Computed values

monoclinic Ca3ZrSi2O9 (P21/c, monoclinic), substitutional Co on the Zr site | r2SCAN with HSE06 band edges | (2−/3−) CTL below the CBM 0.02 eV
trigonal Y2ScN3 (P-3m1, trigonal), substitutional Mn on the Sc site | r2SCAN with HSE06 band edges (remark: further charges may be stable) | (1+/0) CTL below the CBM 0.11 eV
orthorhombic WMoS4 (Cmm2, orthorhombic), substitutional Ni on the W site | HSE06 | (1−/2−) CTL below the CBM 0.49 eV
kermesite (antimony oxysulfide) (P-1, triclinic), S antisite on the Sb site, 2i site at (0.01, 0.16, 0.13) | r2SCAN+rVV10 with HSE06 band edges | (1+/1−) CTL below the CBM 0.41 eV
monoclinic Bi6HfO8(PO4)2 (C2, monoclinic), substitutional Fe on the Hf site | r2SCAN with HSE06 band edges (remark: further charges may be stable) | (1−/2−) CTL below the CBM 0.74 eV
cubic Ba2ZrTiO6 (Fm-3m, cubic), substitutional Nb on the Zr site | DD-RSH-CAM (remark: further charges may be stable) | (1+/0) CTL below the CBM 0.67 eV
double perovskite Ba2MgWO6 (Fm-3m), O vacancy | HSE06 (remark: further charges may be stable) | (1+/0) CTL below the CBM 0.60 eV
anatase (titania), Ti self-interstitial | r2SCAN with HSE06 band edges (remark: further charges may be stable) | (4+/3+) CTL below the CBM 0.28 eV
magnesite (magnesium carbonate), substitutional Sc on the Mg site | r2SCAN with HSE06 band edges | (1−/2−) CTL below the CBM 0.19 eV
cubic barium indium niobate (Fm-3m, cubic), substitutional F on the O site | r2SCAN with HSE06 band edges (remark: further charges may be stable) | (1+/0) CTL below the CBM 0.84 eV
triclinic niobia (P1, triclinic), substitutional F on the O site, site 1a: 0.86 0.31 0.41 | r2SCAN with HSE06 band edges (remark: further charges may be stable) | (1+/0) CTL below the CBM 0.38 eV
monoclinic BaAlNbO5 (C2/c, monoclinic), substitutional Si on the Al site | r2SCAN with HSE06 band edges (remark: further charges may be stable) | (1+/0) CTL below the CBM 0.52 eV
monoclinic SbO2F (Cc, monoclinic), substitutional Mo on the Sb site | r2SCAN with HSE06 band edges (remark: further charges may be stable) | (1+/0) CTL below the CBM 0.58 eV
monoclinic zirconium oxide (P21/c, monoclinic), zirconium–oxygen divacancy | HSE06 | (2−/3−) CTL below the CBM 0.30 eV
trigonal Ti2SnO6 (P-31m, trigonal), Ti self-interstitial | DD-RSH-CAM | (4+/3+) CTL below the CBM 0.48 eV
Cd3O2S (Cc), S on Cd's site, site 4a at 0 0.08 0 | r2SCAN with HSE06 band edges (remark: further charges may be stable) | (4+/2+) CTL below the CBM 0.27 eV
hexagonal Ba3Ir(CN)3 (P63/m, hexagonal), substitutional O on the N site | r2SCAN with HSE06 band edges (remark: further charges may be stable) | (1+/1−) CTL below the CBM 0.23 eV
LuNbO4 (P2/c), Cl on O's site, site 4g at 0.25 0.07 0.59 | r2SCAN with HSE06 band edges (remark: further charges may be stable) | (1+/0) CTL below the CBM 0.87 eV
hexagonal Ba4Nb2O9 (P63/m, hexagonal), substitutional Cl on the O site, 12i site at (0.11, 0.36, 0.61) | r2SCAN with HSE06 band edges | (1+/0) CTL below the CBM 1.25 eV | (0/1−) CTL below the CBM 0.87 eV
matlockite-type neodymium oxide chloride, substitutional Fe on the Nd site | r2SCAN with HSE06 band edges (remark: 4f levels left out) | (1−/2−) CTL below the CBM 0.15 eV
Ba2GaNbO6 (Fm-3m), interstitial H | r2SCAN with HSE06 band edges | (1+/0) CTL below the CBM 0.78 eV
hexagonal Cs2Ni3S4 (P63/mmc, hexagonal), substitutional Pm on the Ni site | r2SCAN+rVV10 with HSE06 band edges (remark: 4f levels left out) | (0/1−) CTL below the CBM 0.22 eV
monoclinic indium orthoniobate (C2/m, monoclinic), Nb antisite on the In site | r2SCAN with HSE06 band edges | (2+/1+) CTL below the CBM 1.23 eV | (1+/0) CTL below the CBM 0.88 eV | (0/1−) CTL below the CBM 0.20 eV
BaMgO2 (Cmcm), interstitial Mg | r2SCAN with HSE06 band edges (remark: further charges may be stable) | (1+/0) CTL below the CBM 0.04 eV
monoclinic CuNb3O8 (P21/c, monoclinic), missing O atom, Wyckoff 4e, x = 0.15, y = 0.07, z = 0.45 | r2SCAN with HSE06 band edges (remark: further charges may be stable) | (0/2−) CTL below the CBM 0.32 eV
monoclinic SrBi2O4 (C2/m, monoclinic), O self-interstitial | r2SCAN+rVV10 with HSE06 band edges | (0/1−) CTL below the CBM 1.66 eV
monoclinic Rb4ThMo4O16 (C2/c, monoclinic), missing O atom, 8f lattice site located at 0.18, 0.29, 0.08 | r2SCAN with HSE06 band edges (remark: further charges may be stable) | (1+/0) CTL below the CBM 1.13 eV
NiAs-type barium monoxide (P63/mmc, hexagonal), substitutional C on the O site | r2SCAN with HSE06 band edges | (1−/2−) CTL below the CBM 0.27 eV
orthorhombic BT2 (Pnma, orthorhombic), substitutional Fe on the Ti site, 4c site (0.27, 0.25, 0.9) | r2SCAN with HSE06 band edges | (1−/2−) CTL below the CBM 0.43 eV
Ca2Ge7O16 (P-4b2), Cl on O's site, site 8i at 0.07 0.86 0.34 | r2SCAN with HSE06 band edges | (1+/1−) CTL below the CBM 0.79 eV
Cu2O3 (Fdd2), V on Cu's site | r2SCAN with HSE06 band edges (remark: further charges may be stable) | (2+/1+) CTL below the CBM 0.30 eV
monoclinic Ti3O3N2 (Cm, monoclinic), substitutional S on the N site, site 2a: 0.82 0 0.06 | DD-RSH-CAM (remark: further charges may be stable) | (1+/0) CTL below the CBM 0.14 eV